Computed values

Within r²SCAN+rVV10, the band of the bend of OH bonded to Si (mixed with the Si-O stretch of OH bonded to Si; motion of the slab's own bonds; the lower in wavenumber of 2 such; 4 modes per cell) at the reacting site before the step O-MoOCl3* + H2O → O-MoOCl2(OH)* + HCl (earlier: MoOCl4 binds at O-H and loses Cl as HCl) on (101)-oriented alpha-cristobalite SiO2 with 4.9 Q3 Si-OH surface sites per nm² (1.6 nm² per periodic cell) (remark: not checked against measurements) is found to have an infrared intensity (per cell, field normal to the surface) of 200 km/mol.